Zr11Ge5O32 (P-4, tetragonal) was studied in HSE06, where its theoretical energy band gap equals 5.58 eV.

Rb2Hf2O5 (C2/m, monoclinic) was studied in HSE06, where its theoretical energy band gap equals 5.14 eV.

Within r2SCAN+rVV10, Rb2K2OCl2 (I4/mmm) is found to have a bulk elastic modulus of 20 GPa.

Within an optimally tuned hybrid (PBE-based), PbTiO3 (R-3, rhombohedral) is found to have a tuned short-range exact-exchange mixing parameter of 20.0 % and a spread of the Wannier function used for tuning of 1.22 Å².

Bi11CuTa3ReO28 (P1, triclinic) was studied in HSE06, where its theoretical smallest valence-to-conduction band separation at the same k-point equals 2.21 eV and its calculated density equals 8.81 g/cm^3.

Within r2SCAN, Y2Mn3Al9 (Cmcm) is found to have a calculated density of 4.08 g/cm^3, an energy above the convex hull of competing phases of 36 meV/atom, a cohesive energy per atom of 3.97 eV per atom and a density of states at the Fermi level of 0.32 per eV per atom.

RhTiCl6 (C2, monoclinic) was studied in r2SCAN+U, where its heat of formation equals -1.37 eV per atom.

Within r2SCAN+rVV10, a neutral V_Te center in sulvanite-type Cu3TaTe4 (Te-rich) is found to have an energy of formation of 3.92 eV.

PtZn3 (I4/mmm, tetragonal) was studied in r2SCAN, where its magnetization M equals 0.00 μB/atom.

Within r2SCAN, TiOI2 (Cmc21, orthorhombic) is found to have a calculated density of 2.91 g/cm^3, an energy above the convex hull of competing phases of 52 meV/atom and a cohesive energy per atom of 4.26 eV per atom.

Within QSGW, ordered Mg0.4Zn0.6Te0.2S0.8 (R3m, rhombohedral) is found to have a theoretical energy band gap of 2.47 eV.

Within r2SCAN, Sr2CaTi3O9 (P4/mmm, tetragonal) is found to have an atomic volume of 11.8 Å^3/atom.

TlDy15O23(O2) (P1) was studied in r2SCAN, where its heat of formation equals -3.60 eV per atom.

ZrTa4S (P4/nmm, tetragonal) was studied in r2SCAN, where its heat of formation equals -0.54 eV per atom.

Within r2SCAN, TaMnGe (P-62m, hexagonal) (remark: the magnetic order is undecided) is found to have a magnetization M of 0.27 μB/atom.

Within r2SCAN, Fe2GeB2 (Cmmm) is found to have a calculated density of 7.32 g/cm^3, an energy above the convex hull of competing phases of 292 meV/atom, a cohesive energy per atom of 5.03 eV per atom and a density of states at the Fermi level of 0.25 per eV per atom.

Within r2SCAN+U, 3R-AgCoO2 is found to have a heat of formation of -0.94 eV per atom.

MgHg2Cd8TcS12 (P1, triclinic) was studied in HSE06, where its theoretical energy band gap equals 1.31 eV.

Within r2SCAN+U, the FeVO4-II(011) surface is found to have a surface energy σ of 0.58 J/m^2.

Within HSE06, Zn3W3O8 (R-3m, rhombohedral) is found to have a theoretical smallest valence-to-conduction band separation at the same k-point of 2.33 eV and a theoretical E_gap with SO coupling of 2.02 eV.

Within r2SCAN, SrSn2Bi (R-3m, rhombohedral) is found to have an atomic volume of 31.0 Å^3/atom.

Na2CeO3 (C2/m) was studied in r2SCAN, where its heat of formation equals -2.67 eV per atom.

Within PBEsol, RbLaO(CO3) (P-6m2, hexagonal) is found to have a heat of formation of -2.37 eV per atom.

the Li2MgB4C4(001) surface (C2/m, monoclinic) was studied in r2SCAN+rVV10 (remark: a learned potential puts a cut that couldn't be used 0.17 J/m² lower), where its semilocal ionisation potential IP = E_vac − EV equals 3.99 eV and its CBM depth below vacuum (semi-local functional) equals 2.67 eV.